Task: estimate the MACE-MPA-0 (machine-learned potential) result for a (110)-oriented surface of Fe-Pt compound Fe4Pt (space group I4/m) (4.6 Å film).
Answer: surface energy per unit area 2.53 J/m2

Q: What does HSE06 give for silver lead manganese chloride (Ag2PbMnCl6) (space group R-3)?
A: The average volume per atom is 26.7 A^3/atom.

Task: estimate the SevenNet-l3i5 (machine-learned potential) result for RhPdZnGa (space group P4mm) (remark: without LO-TO splitting).
Answer: highest Γ-point phonon frequency 200 cm^-1

Q: What does HSE06 give for a (110)-oriented surface of lithium calcium cobalt hydride (LiCaCoH6) (space group F-43m) (7.1 Å film)?
A: The slab thickness d between the centres of the outermost atoms is 6.780 Å and the shortest interatomic distance d_min is 1.523 Å.

Task: estimate the r2SCAN+D3(BJ) result for a sheet of ErSCl (space group Pmmn) (1 layer).
Answer: magnetic moment per atom 1.00 μ_B/atom

Task: estimate the HSE06 result for the (001) surface of CaSe2O5 (space group C2/c) (8.0 Å film).
Answer: calculated direct gap Eg,dir 5.200 eV

Task: estimate the r2SCAN result for BaFeTeO6 (space group P312) (remark: doubtful: the run may have ended in a false, metastable or unconverged electronic or spin state).
Answer: magnetic moment per atom 0.44 μ_B/atom

Task: estimate the r2SCAN result for a (100) film of Fr2SnI4 (about 9 Å thick (on the ordered crystal's own axes), with Cl for the outermost I).
Answer: IP 4.54 eV